Computed values

amorphous In-Ga-Zn oxide (In:Ga:Zn = 1:1:2), O atom (bonded to 1 In, 1 Ga and 2 Zn; 3.98 Å from the defect) at interstitial H (charge +1; as a hydroxyl; nearest metals Zn at 2.4 Å, Zn at 2.6 Å, Zn at 2.9 Å, In at 2.9 Å and In at 3.4 Å) by DFT-r2SCAN (remark: not checked against measurements; a learned potential made the glass; without the cell's charged background, about 0.2 eV higher per unit of positive charge; with the core hole its sign may differ) => initial-state O 1s core-level binding energy shift relative to the O average in the defect-free film -0.01 eV, initial-state O 1s core-level shift (CLS) from the same atom's binding energy in the pristine structure 0.03 eV